Simulation summary

vapor-phase FeCl₂(CO)₂ splitting into neutral FeCl₂(CO) and CO fragments was studied in B2GP-PLYP-D3(BJ)//ωB97X-D3(BJ) (remark: not checked against measurements), where its D_0 equals 0.54 eV.

Within r²SCAN, an O atom (bonded to 2 In and 2 Ga; 3.17 Å from the defect) at an O vacancy holding one H (charge -1; as H on metal; the missing O was bonded to 3 In and 1 Ga; nearest metals Ga at 1.7 Å, In at 1.8 Å, In at 2.5 Å, Ga at 3.6 Å and Ga at 3.7 Å) in amorphous In-Ga oxide (In:Ga = 1:1) (remark: such values missed their lab check; a learned potential made the glass; metals trap two of the electrons, and in HSE06 such forms are almost never as stable as charge +1) is found to have a nuclear quadrupole coupling constant C_Q of ¹⁷O of 2.27 MHz and an EFG asymmetry parameter η of 0.34.

the gas-phase reaction Zr(tBu)(NMe2)3 → ZrH(NMe2)3 + Me2C=CH2 was studied in ωB97M-V//PBE0-D3(BJ) (remark: not checked against measurements), where its enthalpy of activation at 298 K (one step) equals 127.9 kJ/mol, its one-step activation free energy at 298 K and 1 bar equals 129 kJ/mol, its one-step activation free energy at 500 K and 1 bar equals 129 kJ/mol and its one-step activation free energy at 700 K and 1 bar equals 130 kJ/mol.

Within r²SCAN, an O atom (bonded to 4 Zn; 3.05 Å from the defect) at an O vacancy holding two H (charge 0; as two H on metals; the missing O was bonded to 4 In; nearest metals In at 2.3 Å, In at 2.6 Å, In at 2.6 Å, In at 2.8 Å and Zn at 3.0 Å) in non-crystalline In-Zn oxide of metal composition In:Zn = 1:2 (remark: not checked against measurements; a learned potential made the glass; with the core hole its sign may differ) is found to have a ΔEB(O 1s, initial state) with respect to the pristine-film O average of -0.15 eV and an initial-state O 1s core-level binding energy shift relative to the same atom in the defect-free structure of -0.33 eV.